DFT results

scalar-relativistic LDA run on isolated neutral In–W diatomic system, lowest electronic state found, relative to the separate atoms (remark: not checked against measurements) finished: pair potential V(r) at r = 0.4 Å = 8026.6 eV, pair potential V(r) at r = 0.45 Å = 5534.1 eV, pair potential V(r) at r = 0.5 Å = 3925.8 eV, pair potential V(r) at r = 0.6 Å = 2130.3 eV, pair potential V(r) at r = 0.7 Å = 1217.7 eV, pair potential V(r) at r = 0.8 Å = 712.3 eV
scalar-relativistic r2SCAN run on isolated neutral O–Bi diatomic system, lowest electronic state found, relative to the separate atoms (remark: not checked against measurements; lacks spin-orbit coupling, which matters here) finished: pair potential V(r) at r = 0.9 Å = 133.4 eV, pair potential V(r) at r = 1 Å = 83.55 eV, pair potential V(r) at r = 1.1 Å = 51.63 eV, pair potential V(r) at r = 1.2 Å = 30.00 eV, pair potential V(r) at r = 1.3 Å = 16.16 eV, pair potential V(r) at r = 1.4 Å = 7.494 eV
scalar-relativistic r2SCAN run on isolated neutral Ir–Pt diatomic system, lowest electronic state found, relative to the separate atoms (remark: not checked against measurements) finished: pair potential V(r) at r = 0.45 Å = 7868.7 eV, pair potential V(r) at r = 0.5 Å = 5479.9 eV, pair potential V(r) at r = 0.6 Å = 2804.7 eV, pair potential V(r) at r = 0.7 Å = 1549.7 eV, pair potential V(r) at r = 0.8 Å = 891.5 eV, pair potential V(r) at r = 0.9 Å = 526.5 eV
scalar-relativistic r2SCAN run on isolated neutral C–Al diatomic system, lowest electronic state found, relative to the separate atoms (remark: not checked against measurements) finished: pair potential V(r) at r = 1.3 Å = 4.200 eV, pair potential V(r) at r = 1.4 Å = 1.138 eV, pair potential V(r) at r = 1.5 Å = -0.735 eV, pair potential V(r) at r = 1.6 Å = -2.109 eV
scalar-relativistic ωB97M-V run on isolated neutral N–Tc diatomic system, lowest electronic state found, relative to the separate atoms (remark: not checked against measurements) finished: pair potential V(r) at r = 1 Å = 28.73 eV, pair potential V(r) at r = 1.1 Å = 13.17 eV, pair potential V(r) at r = 1.2 Å = 4.150 eV, pair potential V(r) at r = 1.3 Å = -0.911 eV, pair potential V(r) at r = 1.4 Å = -3.530 eV
scalar-relativistic r2SCAN run on an isolated pair of neutral Ne and Tc atoms, lowest electronic state found, relative to the separate atoms (remark: not checked against measurements; r2SCAN's free Tc atom has a configuration that isn't the lowest in CCSD(T)) finished: pair potential V(r) at r = 1.4 Å = 12.75 eV, pair potential V(r) at r = 1.5 Å = 8.513 eV, pair potential V(r) at r = 1.6 Å = 5.882 eV, pair potential V(r) at r = 1.8 Å = 2.645 eV, pair potential V(r) at r = 2 Å = 1.201 eV, pair potential V(r) at r = 2.2 Å = 0.571 eV
scalar-relativistic PBE0 run on isolated neutral Sc–Pt diatomic system, lowest electronic state found, relative to the separate atoms (remark: not checked against measurements) finished: pair potential V(r) at r = 0.3 Å = 9245.9 eV, pair potential V(r) at r = 0.35 Å = 6196.1 eV, pair potential V(r) at r = 0.4 Å = 4254.1 eV, pair potential V(r) at r = 0.45 Å = 2992.1 eV, pair potential V(r) at r = 0.5 Å = 2160.9 eV, pair potential V(r) at r = 0.6 Å = 1200.4 eV
scalar-relativistic CCSD(T) run on isolated neutral N–Zr diatomic system, lowest electronic state found, relative to the separate atoms (remark: not checked against measurements) finished: pair potential V(r) at r = 1.4 Å = -2.598 eV, pair potential V(r) at r = 1.5 Å = -4.634 eV
scalar-relativistic Hartree-Fock run on isolated neutral Li–Zn diatomic system, lowest electronic state found, relative to the separate atoms (remark: not checked against measurements) finished: pair potential V(r) at r = 0.7 Å = 73.55 eV, pair potential V(r) at r = 0.8 Å = 45.75 eV, pair potential V(r) at r = 0.9 Å = 29.55 eV, pair potential V(r) at r = 1 Å = 20.03 eV, pair potential V(r) at r = 1.1 Å = 14.20 eV, pair potential V(r) at r = 1.2 Å = 10.42 eV
scalar-relativistic MP2 run on an isolated pair of neutral O and Ga atoms, lowest electronic state found, relative to the separate atoms (remark: not checked against measurements) finished: pair potential V(r) at r = 1 Å = 30.67 eV, pair potential V(r) at r = 1.1 Å = 15.19 eV, pair potential V(r) at r = 1.2 Å = 5.908 eV, pair potential V(r) at r = 1.3 Å = 0.523 eV, pair potential V(r) at r = 1.4 Å = -2.462 eV, pair potential V(r) at r = 1.5 Å = -3.768 eV
scalar-relativistic Hartree-Fock run on isolated neutral He–Ga diatomic system, lowest electronic state found, relative to the separate atoms (remark: not checked against measurements) finished: pair potential V(r) at r = 0.7 Å = 53.60 eV, pair potential V(r) at r = 0.8 Å = 33.41 eV, pair potential V(r) at r = 0.9 Å = 21.07 eV, pair potential V(r) at r = 1 Å = 13.56 eV, pair potential V(r) at r = 1.1 Å = 8.961 eV, pair potential V(r) at r = 1.2 Å = 6.094 eV
scalar-relativistic LDA run on isolated neutral Zr–Xe diatomic system, lowest electronic state found, relative to the separate atoms (remark: not checked against measurements) finished: pair potential V(r) at r = 0.8 Å = 626.4 eV, pair potential V(r) at r = 0.9 Å = 402.6 eV, pair potential V(r) at r = 1 Å = 269.8 eV, pair potential V(r) at r = 1.1 Å = 184.4 eV, pair potential V(r) at r = 1.2 Å = 127.0 eV, pair potential V(r) at r = 1.3 Å = 88.95 eV
scalar-relativistic LDA run on isolated neutral H–Ru diatomic system, lowest electronic state found, relative to the separate atoms (remark: not checked against measurements) finished: pair potential V(r) at r = 1.2 Å = -1.572 eV, pair potential V(r) at r = 1.3 Å = -2.646 eV
scalar-relativistic ωB97M-V run on isolated neutral Ag–Pb diatomic system, lowest electronic state found, relative to the separate atoms (remark: not checked against measurements; lacks spin-orbit coupling, which matters here) finished: pair potential V(r) at r = 1.2 Å = 140.6 eV, pair potential V(r) at r = 1.3 Å = 91.47 eV, pair potential V(r) at r = 1.4 Å = 59.12 eV, pair potential V(r) at r = 1.5 Å = 38.13 eV, pair potential V(r) at r = 1.6 Å = 24.47 eV, pair potential V(r) at r = 1.8 Å = 9.395 eV
scalar-relativistic CCSD(T) run on isolated neutral N–Ag diatomic system, lowest electronic state found, relative to the separate atoms (remark: not checked against measurements) finished: pair potential V(r) at r = 0.45 Å = 917.6 eV, pair potential V(r) at r = 0.5 Å = 681.8 eV, pair potential V(r) at r = 0.6 Å = 374.1 eV, pair potential V(r) at r = 0.7 Å = 208.6 eV, pair potential V(r) at r = 0.8 Å = 120.8 eV, pair potential V(r) at r = 0.9 Å = 72.44 eV
scalar-relativistic CCSD(T) run on an isolated pair of neutral Ni and Pb atoms, lowest electronic state found, relative to the separate atoms (remark: not checked against measurements) finished: pair potential V(r) at r = 0.8 Å = 492.7 eV, pair potential V(r) at r = 0.9 Å = 304.9 eV
scalar-relativistic MP2 run on an isolated pair of neutral B and Mn atoms, lowest electronic state found, relative to the separate atoms (remark: not checked against measurements) finished: pair potential V(r) at r = 0.35 Å = 748.8 eV, pair potential V(r) at r = 0.4 Å = 535.2 eV, pair potential V(r) at r = 0.45 Å = 394.3 eV, pair potential V(r) at r = 0.5 Å = 294.5 eV, pair potential V(r) at r = 0.6 Å = 163.5 eV, pair potential V(r) at r = 0.7 Å = 90.40 eV
scalar-relativistic ωB97M-V run on isolated neutral P–Ti diatomic system, lowest electronic state found, relative to the separate atoms (remark: not checked against measurements) finished: pair potential V(r) at r = 0.45 Å = 982.4 eV, pair potential V(r) at r = 0.5 Å = 734.6 eV, pair potential V(r) at r = 0.6 Å = 441.9 eV, pair potential V(r) at r = 0.7 Å = 284.9 eV, pair potential V(r) at r = 0.8 Å = 184.4 eV, pair potential V(r) at r = 0.9 Å = 114.1 eV
scalar-relativistic MP2 run on isolated neutral S–Au diatomic system, lowest electronic state found, relative to the separate atoms (remark: not checked against measurements) finished: pair potential V(r) at r = 1.6 Å = 4.667 eV, pair potential V(r) at r = 1.8 Å = -0.586 eV, pair potential V(r) at r = 2 Å = -2.267 eV
scalar-relativistic r2SCAN run on isolated neutral Sr–Ru diatomic system, lowest electronic state found, relative to the separate atoms (remark: not checked against measurements; the basis may hold a barely bound electron too tightly) finished: pair potential V(r) at r = 0.4 Å = 4860.2 eV
scalar-relativistic MP2 run on isolated neutral Mg–Zr diatomic system, lowest electronic state found, relative to the separate atoms (remark: not checked against measurements) finished: pair potential V(r) at r = 2 Å = 3.420 eV, pair potential V(r) at r = 2.2 Å = 1.746 eV, pair potential V(r) at r = 2.6 Å = 0.451 eV
scalar-relativistic Hartree-Fock run on isolated neutral Na–Re diatomic system, lowest electronic state found, relative to the separate atoms (remark: not checked against measurements; lacks spin-orbit coupling, which matters here) finished: pair potential V(r) at r = 0.9 Å = 152.6 eV, pair potential V(r) at r = 1 Å = 101.3 eV, pair potential V(r) at r = 1.1 Å = 67.71 eV, pair potential V(r) at r = 1.2 Å = 46.08 eV, pair potential V(r) at r = 1.3 Å = 31.77 eV, pair potential V(r) at r = 1.4 Å = 22.18 eV
scalar-relativistic ωB97M-V run on isolated neutral Nb–Bi diatomic system, lowest electronic state found, relative to the separate atoms (remark: not checked against measurements; lacks spin-orbit coupling, which matters here) finished: pair potential V(r) at r = 1.1 Å = 197.5 eV, pair potential V(r) at r = 1.2 Å = 132.7 eV, pair potential V(r) at r = 1.3 Å = 90.17 eV, pair potential V(r) at r = 1.4 Å = 61.42 eV, pair potential V(r) at r = 1.5 Å = 41.47 eV, pair potential V(r) at r = 1.6 Å = 27.47 eV
scalar-relativistic r2SCAN run on isolated Zr⁰–Zr⁰ atom pair, lowest electronic state found, relative to the separate atoms (remark: not checked against measurements; the basis may hold a barely bound electron too tightly) finished: pair potential V(r) at r = 0.35 Å = 6593.6 eV
scalar-relativistic MP2 run on isolated neutral Ti–Cs diatomic system, lowest electronic state found, relative to the separate atoms (remark: not checked against measurements) finished: pair potential V(r) at r = 0.9 Å = 274.9 eV, pair potential V(r) at r = 1 Å = 185.0 eV, pair potential V(r) at r = 1.1 Å = 123.3 eV, pair potential V(r) at r = 1.2 Å = 83.71 eV, pair potential V(r) at r = 1.3 Å = 57.37 eV, pair potential V(r) at r = 1.4 Å = 39.81 eV
scalar-relativistic ωB97M-V run on isolated neutral F–Pt diatomic system, lowest electronic state found, relative to the separate atoms (remark: not checked against measurements) finished: pair potential V(r) at r = 0.6 Å = 566.2 eV, pair potential V(r) at r = 0.7 Å = 318.1 eV
scalar-relativistic ωB97M-V run on an isolated pair of neutral Fe and Pb atoms, lowest electronic state found, relative to the separate atoms (remark: not checked against measurements; lacks spin-orbit coupling, which matters here) finished: pair potential V(r) at r = 1.6 Å = 14.83 eV, pair potential V(r) at r = 1.8 Å = 5.571 eV, pair potential V(r) at r = 2 Å = 1.342 eV, pair potential V(r) at r = 2.2 Å = -0.399 eV, pair potential V(r) at r = 2.4 Å = -1.000 eV
scalar-relativistic CCSD(T) run on an isolated pair of neutral Br and Cs atoms, lowest electronic state found, relative to the separate atoms (remark: not checked against measurements) finished: pair potential V(r) at r = 0.7 Å = 958.8 eV, pair potential V(r) at r = 0.8 Å = 584.4 eV, pair potential V(r) at r = 0.9 Å = 371.3 eV, pair potential V(r) at r = 1 Å = 247.0 eV, pair potential V(r) at r = 1.1 Å = 169.6 eV, pair potential V(r) at r = 1.2 Å = 118.3 eV
scalar-relativistic CCSD(T) run on isolated neutral Hg–Tl diatomic system, lowest electronic state found, relative to the separate atoms (remark: not checked against measurements; lacks spin-orbit coupling, which matters here) finished: pair potential V(r) at r = 2 Å = 5.988 eV, pair potential V(r) at r = 2.2 Å = 2.389 eV, pair potential V(r) at r = 2.4 Å = 0.842 eV, pair potential V(r) at r = 2.6 Å = 0.192 eV, pair potential V(r) at r = 2.8 Å = -0.066 eV
scalar-relativistic PBE0 run on isolated neutral Ne–Si diatomic system, lowest electronic state found, relative to the separate atoms (remark: not checked against measurements) finished: pair potential V(r) at r = 0.8 Å = 85.93 eV, pair potential V(r) at r = 0.9 Å = 50.37 eV, pair potential V(r) at r = 1 Å = 30.15 eV, pair potential V(r) at r = 1.1 Å = 18.50 eV, pair potential V(r) at r = 1.2 Å = 11.67 eV, pair potential V(r) at r = 1.3 Å = 7.567 eV
scalar-relativistic r2SCAN run on isolated neutral Nb–Cd diatomic system, lowest electronic state found, relative to the separate atoms (remark: not checked against measurements) finished: pair potential V(r) at r = 0.7 Å = 969.8 eV, pair potential V(r) at r = 0.8 Å = 571.5 eV, pair potential V(r) at r = 0.9 Å = 345.3 eV, pair potential V(r) at r = 1 Å = 216.4 eV, pair potential V(r) at r = 1.1 Å = 140.0 eV, pair potential V(r) at r = 1.2 Å = 92.81 eV
scalar-relativistic ωB97M-V run on isolated neutral Te–Tl diatomic system, lowest electronic state found, relative to the separate atoms (remark: not checked against measurements) finished: pair potential V(r) at r = 0.9 Å = 575.8 eV, pair potential V(r) at r = 1 Å = 365.3 eV, pair potential V(r) at r = 1.1 Å = 233.0 eV